[MACE-MPA-0+D3(BJ) (machine-learned potential)] tin platinum sulfide SnPtS₄ [P2/m, No. 10], under biaxial strain of -0.75% in the (001) plane: strain energy E_s = 0.709 meV/atom, mean in-plane normal stress in the tension-positive convention = -0.747 GPa
[PET-OMAD-S (machine-learned potential)] Be2 S3 Se2 Zn3 [R3m, No. 160], biaxially strained by -2.25% in the (0001) plane, cell otherwise fixed: strain energy E_s = 10.76 meV/atom, mean in-plane normal stress in the tension-positive convention = -4.387 GPa
[PET-MAD-S 1.6 (machine-learned potential)] orthorhombic nickel germanide, [100] axis strained by +1.6%, remaining dimensions unchanged: strain energy E_s = 2.132 meV/atom, uniaxial stress σ (positive in tension) = 3.158 GPa
[PBEsol] barium strontium zirconium oxide BaSrZr₂O₆ [P4/mmm, No. 123], biaxially strained by +3.6% in the (001) plane, cell otherwise fixed: strain energy E_s = 41.40 meV/atom, mean in-plane normal stress in the tension-positive convention = 11.98 GPa
[GFN1-xTB (tight binding)] 2H-silicon carbide, under biaxial strain of +1% in the (0001) plane: strain energy E_s = 3.400 meV/atom, mean in-plane normal stress in the tension-positive convention = 4.730 GPa
[MEAM (force field)] Fe-Co compound FeCo₄ [I4/mmm, No. 139], -2% [100] uniaxial strain: strain energy E_s = 3.359 meV/atom, uniaxial stress σ (positive in tension) = -4.710 GPa
[LDA] moschelite (mercurous iodide), -0.75% [100] uniaxial strain: strain energy E_s = 0.024 meV/atom, uniaxial stress σ (positive in tension) = -0.046 GPa
[PBEsol] Ge7 Si3 [R3m, No. 160], under biaxial strain of +1.5% in the (0001) plane: strain energy E_s = 5.204 meV/atom, mean in-plane normal stress in the tension-positive convention = 2.521 GPa